FeNi9Zn2 (P4/mmm), at 2.5 GPa by r2SCAN meta-GGA => net magnetization 0.65 μ_B/atom
C₁₄H₁₄N₄O₆ (P1̄), pressurized to 4.5 GPa by rVV10 => computed lowest direct band-gap energy E_dir 1.967 eV
C₆H₂B₂Cl₂O₄ (P1̄), pressurized to 1 GPa by r²SCAN+D3(BJ) (remark: doubtful: two programs disagree under rVV10) => volumetric strain -7.106 %
Au₅Ta (P6̄2m) by EAM (force field) (remark: without LO-TO splitting) => highest phonon wavenumber at q = 0 (without LO–TO splitting) 117 cm-1
RuMn₂C₆As₆ (P3̄1m) by HSE06 hybrid DFT (remark: not the ground state) => net magnetization 0.00 μ_B/atom
BaP₂O₄H₄ (Ccce), uniaxial [001] strain of -1% by r²SCAN+D4 => average electron effective mass 0.72 m_e
Zn₆Au₂PdTa₃ (Cmmm) by DFT (PBEsol) => Debye temperature from elastic wave velocities 281.5 K
gamma-lead tetragermanate by HSE06 hybrid DFT => Debye temperature from elastic wave velocities 417.8 K